Calculated properties

Q: What does r²SCAN+rVV10 give for cadmium-doped wurtzite ZnS (41.7% of cation sites) (stress-free, one quasi-random Zn28Cd20S48 cell)?
A: The effective coordination number of Zn is 4.0, the mean bond length of Zn is 2.343 Å, the effective coordination number of Cd is 4.0, the mean bond length of Cd is 2.515 Å, the effective coordination number of S is 3.9 and the mean bond length of S is 2.399 Å.

Q: What does r²SCAN+rVV10 give for ZnO with 8.33% cation-site Cd doping in the layered-hexagonal (h-BN-type) phase, layers held planar (clamped to the wurtzite phase's (0001) plane at -1% biaxial strain, one quasi-random Zn44Cd4O48 cell)?
A: The effective coordination number of Zn is 3.3, the mean bond length of Zn is 1.900 Å, the effective coordination number of Cd is 4.1, the mean bond length of Cd is 2.148 Å, the effective coordination number of O is 3.2 and the mean bond length of O is 1.911 Å.

Q: What does r²SCAN+rVV10 give for ZnO with 25% cation-site Be doping in the layered-hexagonal (h-BN-type) phase, layers held planar (clamped to the wurtzite phase's (0001) plane at -2% biaxial strain, one quasi-random Zn36Be12O48 cell)?
A: The effective coordination number of Zn is 3.5, the mean bond length of Zn is 1.900 Å, the effective coordination number of Be is 3.0, the mean bond length of Be is 1.542 Å, the effective coordination number of O is 2.6 and the mean bond length of O is 1.727 Å.

Q: What does r²SCAN+rVV10 give for B1-phase ZnO with In occupying 12.5% of the cation sites and 6.25% of the cation sites vacant for charge compensation (stress-free, one quasi-random Zn39In6O48 cell)?
A: The effective coordination number of Zn is 5.6, the mean bond length of Zn is 2.116 Å, the effective coordination number of In is 5.9, the mean bond length of In is 2.160 Å, the effective coordination number of O is 5.4 and the mean bond length of O is 2.127 Å.